Calculated properties

r²SCAN+rVV10 gives polar Pca2₁ ZrO<sub>2</sub> with cation-site fractions of 6.25% Al and 6.25% Ta (clamped to the polar phase's (001) plane at +2% biaxial strain, in its own lowest orientation, one quasi-random Zr28Al2Ta2O64 cell) an effective coordination number of Al of 5.8, a mean bond length of Al of 1.964 Å, an effective coordination number of Zr of 6.3, a mean bond length of Zr of 2.137 Å, an effective coordination number of Ta of 6.0 and a mean bond length of Ta of 2.015 Å.